crystal; symmetry; system; method; density of states within about 0.4 eV of the Fermi level [states/eV per atom]
BeCdSn4Zn2Te8; P-1; -; vdW-DF2; 0.285
rhombohedral Ba4La3YTe8; R-3m, no. 166; -; HSE06; 0.421
VPd9Zn2; P4/mmm; -; PBEsol; 0.876
orthorhombic In2GaAsSb2; F222, no. 22; -; mBEEF; 0.419
Sc2TiGa9; P4/mmm; -; rev-vdW-DF2; 0.409
trigonal TaNbCN; P3m1, no. 156; neutral niobium vacancy (site 3 of 3), supercell of 48 atoms; PBEsol; 0.347
CsCl-type ruthenium monosilicide; Pm-3m, no. 221; copper incorporated on the ruthenium sublattice, 1-in-16 replacement; PBEsol; 0.228
monoclinic Pt3Pd4Au; C2/m, no. 12; neutral palladium vacancy (next to 3 Au, 4 Pd and 5 Pt), supercell of 32 atoms; TM; 1.457